First-principles data

According to r2SCAN+rVV10, an antiparallel bilayer of boron phosphide on MoS2 midway between AbA Ba and AbA Cb stacking (stacking notation starts at the bottom, capitals mark anions, common in-plane lattice imposed on the layers) (remark: not checked against measurements) has an energy relative to AbA Ba stacking of -5.05 meV per unit cell, an interlayer distance between facing atomic planes of 3.498 Å and an electrostatic potential jump from the vacuum below to the vacuum above of 172.0 mV. According to HSE06-D3(BJ) on r2SCAN+rVV10 geometries, an antiparallel bilayer of boron phosphide on WS2 in AbA Cb stacking (stacking notation starts at the bottom, capitals mark anions, common in-plane lattice imposed on the layers) (remark: not checked against measurements; sensitive to the layer spacing, which this method didn't relax) has an energy relative to AbA Ba stacking of -36.03 meV per unit cell.